According to r²SCAN, WGdP (P-62m) has a magnetic moment of 1.97 μB per atom.
According to r²SCAN, ScBe (Pm-3m) has a density of 2.80 g/cm^3, a cohesion energy of 3.97 eV atom⁻¹ and a total DOS at the Fermi energy of 0.695 per eV per atom.